Simulation summary

* CdMnSe2 (space group C2/m): GGA-PBEsol net moment 0.00 μB per atom
* Gd2IrPdSi2 (space group #26): PBE+U net moment 2.40 μB per atom
* FeCr2Se4 (space group #227): HSE net moment 0.29 μB per atom
* Mn5FeSn2 (space group #38), ε_[010] = -2%, uniaxial: GGA-PBEsol net moment 1.21 μB per atom
* CoMnFeS4 (space group #74): GGA-PBE (remark: not the ground state) net moment 0.63 μB per atom
* γ-Ni: GGA-PBEsol net moment 0.65 μB per atom [measured: saturation moment per atom = 0.6 μB (bulk)]
* MnFePtNi (space group #65): r²SCAN net moment 1.96 μB per atom
* Bi2RuFeO6 (space group #146), ε_[0001] = +0.8%, uniaxial: r²SCAN net moment 0.60 μB per atom
* MgCuO2 (space group P3m1), P3m1 order with 25% unlike pairs: GGA-PBEsol net moment 0.14 μB per atom
* NiMnV2O7 (space group #5): LDA net moment 0.59 μB per atom
* GdYPt2Sb2 (space group #160): LAK net moment 1.17 μB per atom
* VSe (space group P63/mmc): WC (remark: not the ground state) net moment 1.11 μB per atom
* PbFe2HfO6 (space group #146): PBE+U net moment 0.00 μB per atom
* LaFeO3 (space group Imma): GGA-PBEsol net moment 0.58 μB per atom [measured: LaFeO3 (orthorhombic perovskite, Pnma): saturation moment per atom = 0.0088 μB (single crystal, in a saturating field, weak ferromagnetic moment of canted antiferromagnet, bulk)]
* bcc Fe (space group #229): r²SCAN net moment 2.65 μB per atom [measured: saturation moment per atom = 2.2 μB (bulk)]
* C14 TiZn2: GGA-PBE net moment 0.41 μB per atom